DFT results

Compound	Space group	Functional	Enthalpy of formation [eV/atom]
Li5Ge	R32	optB88-vdW	-0.2
PdNiSn4	P4/mmm	r²SCAN	-0.2